Computed values

formula; symmetry; case; functional; remark; result
trimolybdenum silicide; Pm-3n; Au interstitial migration; PBEsol on r2SCAN geometries; not checked against measurements; "E_m (3D) 1.46 eV; transition-state solution energy of Au, highest saddle, vs. elemental bulk Au 8.70 eV"
zirconium disilicide; Cmcm; vacancy-mediated migration of K, substitutional on the Si site, bound to V_Si, lattice parameters c < a < b; PBEsol on r2SCAN geometries; "not checked against measurements; activation energies built on it missed their lab check"; "diffusion barrier along [100] 1.82 eV; in-plane (010) migration barrier, upper bound 1.87 eV; upper limit on the migration energy for diffusion in all three dimensions 3.07 eV; energy of the highest solute–vacancy exchange transition state above the lowest-energy solute–vacancy pair 1.82 eV"
diffusion of the pair of substitutional Sn and a vacancy on Si sites along the coincidence interface of tetragonal MoSi2(110) with Ti-terminated TiN(111); -; 4:9 lattice match, 0.1° rotation, strains of 0.9% and 0.6% in TiN; PBEsol; "the same calculation in r2SCAN missed its lab check; an idealized interface"; "diffusion barrier along [-111] 2.61 eV; in-plane diffusion barrier ⊥ [-111] 2.61 eV; lowest-direction migration energy relative to bulk 1.74 eV"
zirconium carbide; Fm-3m; vacancy-mediated migration of Pt, replacing carbon, with a carbon-site vacancy as its partner; RPBE on r2SCAN geometries; "not checked against measurements; activation energies built on it missed their lab check"; "E_m (3D) 3.15 eV; energy of the highest solute–vacancy exchange transition state above the lowest-energy solute–vacancy pair 1.70 eV"
Nb4N3; I4/mmm; vacancy-mediated migration of Ag, replacing niobium, with a niobium-site vacancy as its partner; RPBE on r2SCAN geometries; "not checked against measurements; activation energies built on it missed their lab check"; "in-plane migration barrier, (001) plane 3.44 eV; upper limit on the migration energy for diffusion in all three dimensions 4.19 eV; energy of the highest solute–vacancy exchange transition state above the lowest-energy solute–vacancy pair 1.82 eV"
Ta5N6; P63/mcm; vanadium interstitial migration; RPBE on r2SCAN geometries; "not checked against measurements; a lower path may be missing; may be a little too low, as the path may rely on the cell's periodic images"; "in-plane migration barrier, (001) plane 3.54 eV; upper limit on the migration energy for diffusion in all three dimensions 6.22 eV; transition-state solution energy of V, highest saddle, vs. elemental bulk V 4.90 eV"
hafnium carbide; Fm-3m; vacancy-mediated migration of Rh, replacing hafnium, with a hafnium-site vacancy as its partner; optB86b-vdW on r2SCAN geometries; "not checked against measurements; a lower path may be missing; activation energies built on it missed their lab check"; "E_m (3D) 4.47 eV; energy of the highest solute–vacancy exchange transition state above the lowest-energy solute–vacancy pair 3.24 eV"
dinickel silicide; Pnma; Cr interstitial migration, c > a > b; r²SCAN; not checked against measurements; "diffusion barrier along [010] 1.38 eV; E_m (3D) 1.68 eV; transition-state solution energy of Cr, highest saddle, vs. elemental bulk Cr 5.13 eV"
interstitial-mechanism diffusion of N along the Σ5 (310)/[001] symmetric tilt grain boundary of NiAl (CsCl type); -; -; RPBE; not checked against measurements; "diffusion barrier along [001] 0.49 eV; diffusion barrier along [1-30] 1.30 eV; lowest-direction migration energy relative to bulk 0.08 eV; migration barrier in the easiest direction minus the bulk's, plus the segregation energy -1.17 eV"
V2AlC; P63/mmc; Cr migration by the vacancy mechanism, on Al's site, paired with a vacancy of Al; PBEsol on r2SCAN geometries; "not checked against measurements; activation energies built on it missed their lab check"; "in-plane migration barrier, (001) plane 1.07 eV; energy of the highest solute–vacancy exchange transition state above the lowest-energy solute–vacancy pair 1.07 eV"
tungsten carbide; P-6m2; vacancy-mediated migration of Fe, replacing carbon, with a carbon-site vacancy as its partner; RPBE on r2SCAN geometries; "not checked against measurements; an upper bound; a lower path may be missing; activation energies built on it missed their lab check"; "in-plane migration barrier, (001) plane 3.19 eV; energy of the highest solute–vacancy exchange transition state above the lowest-energy solute–vacancy pair 1.44 eV"
Nb2N; P-31m; V migration by the vacancy mechanism, on Nb's site, paired with a vacancy of Nb; optB86b-vdW on r2SCAN geometries; "not checked against measurements; activation energies built on it missed their lab check"; "in-plane migration barrier, (001) plane 2.94 eV; upper limit on the migration energy for diffusion in all three dimensions 3.54 eV; energy of the highest solute–vacancy exchange transition state above the lowest-energy solute–vacancy pair 2.83 eV"
diffusion of the pair of substitutional Ti and a vacancy on Al sites along the coincidence interface of Al3Sc(111) with Ta-terminated WC-type TaN(0001); -; 1:4 lattice match, 0° rotation, strains of -1.6% and -1.6% in TaN; r²SCAN; "this method missed its lab check; an idealized interface; not relaxed in its magnetic state"; "diffusion barrier along [10-1] 1.56 eV; diffusion barrier along [-12-1] 1.56 eV; lowest-direction migration energy relative to bulk 0.40 eV; migration barrier in the easiest direction minus the bulk's, plus the segregation energy 0.67 eV"
Ta4N3; I4/mmm; Ni interstitial migration, vacancy-ordered rock-salt structure; RPBE on r2SCAN geometries; "not checked against measurements; a lower path may be missing"; "in-plane migration barrier, (001) plane 3.95 eV; upper limit on the migration energy for diffusion in all three dimensions 4.04 eV; transition-state solution energy of Ni, highest saddle, vs. elemental bulk Ni 6.29 eV"
osmium; P63/mmc; vacancy-mediated migration of Sn, replacing osmium, with an osmium-site vacancy as its partner; optB86b-vdW on r2SCAN geometries; not checked against measurements; "in-plane migration barrier, (001) plane 3.29 eV; upper limit on the migration energy for diffusion in all three dimensions 3.43 eV; energy of the highest solute–vacancy exchange transition state above the lowest-energy solute–vacancy pair 1.04 eV; E_b(solute–vacancy), with E_b > 0 for attraction 0.85 eV"
TiTaN2; I41/amd; vacancy-mediated migration of Rh, alloy with ordered site occupancy, diffusing atom at a N lattice site, forming a pair with a missing N atom; r²SCAN; "not checked against measurements; activation energies built on it missed their lab check"; "E_m (3D) 2.58 eV; energy of the highest solute–vacancy exchange transition state above the lowest-energy solute–vacancy pair 1.21 eV"
MoP; P-6m2; Pd migration by the vacancy mechanism, on P's site, paired with a vacancy of P; optB86b-vdW on r2SCAN geometries; "not checked against measurements; activation energies built on it missed their lab check"; "in-plane migration barrier, (001) plane 1.71 eV; upper limit on the migration energy for diffusion in all three dimensions 3.90 eV; energy of the highest solute–vacancy exchange transition state above the lowest-energy solute–vacancy pair 1.28 eV"
A-lanthanum oxide; -; Pd interstitial migration, path: the lowest for long-range travel within one plane, charge +2; PBEsol; not checked against measurements; migration barrier 1.77 eV
wurtzite zinc oxide; -; Ni interstitial migration, path: the lowest for long-range travel within one plane, charge +2; PBEsol; "a doubtful electronic state; not checked against measurements"; migration barrier 0.82 eV
IrAl; Pm-3m; vacancy-mediated migration of Ta, replacing aluminum, with an aluminum-site vacancy as its partner; PBEsol on r2SCAN geometries; "not checked against measurements; activation energies built on it missed their lab check"; "E_m (3D) 3.91 eV; energy of the highest solute–vacancy exchange transition state above the lowest-energy solute–vacancy pair 3.91 eV"
hafnium diboride; P6/mmm; vacancy-mediated migration of Fe, replacing hafnium, with a hafnium-site vacancy as its partner; optB86b-vdW on r2SCAN geometries; "not checked against measurements; an upper bound; activation energies built on it missed their lab check"; "in-plane migration barrier, (001) plane 4.91 eV; energy of the highest solute–vacancy exchange transition state above the lowest-energy solute–vacancy pair 2.12 eV"
rhodium silicide; Pnma; vacancy-mediated migration of Fe, Rh-substitutional, in a pair with V_Rh, axes chosen so that c > a > b; RPBE on r2SCAN geometries; "not checked against measurements; an upper bound; activation energies built on it missed their lab check"; "diffusion barrier along [010] 2.43 eV; in-plane (001) migration barrier, upper bound 2.56 eV; upper limit on the migration energy for diffusion in all three dimensions 2.96 eV; energy of the highest solute–vacancy exchange transition state above the lowest-energy solute–vacancy pair 2.37 eV"
diffusion of the interstitial B along the Σ3 (112)[1-10] symmetric tilt grain boundary in L12 Al3Sc; -; -; r²SCAN; "not checked against measurements; a path might leave an antisite behind"; "diffusion barrier along [11-1] 1.92 eV; lowest-direction migration energy relative to bulk -0.33 eV; migration barrier in the easiest direction minus the bulk's, plus the segregation energy -1.54 eV"
NbC; Fm-3m; Ta migration by the vacancy mechanism, on Nb's site, paired with a vacancy of Nb; PBEsol on r2SCAN geometries; "not checked against measurements; the ideal crystal is unstable in this method; activation energies built on it missed their lab check"; "E_m (3D) 5.54 eV; energy of the highest solute–vacancy exchange transition state above the lowest-energy solute–vacancy pair 5.54 eV"